SevenNet-0 (machine-learned potential) predicts that an In1 Ni1 Sb1 Zn1(11-20) slab [No. 156] (t_film = 4.2 Å) has a surface formation energy of 0.59 J m-2.